Calculated properties

[r²SCAN] TaMnIrAl [F-43m, cubic], uniaxial [111] strain of +0.75%: wavenumber of the lowest-lying optical phonon at the Brillouin zone centre (negative if imaginary) = 170.7 1/cm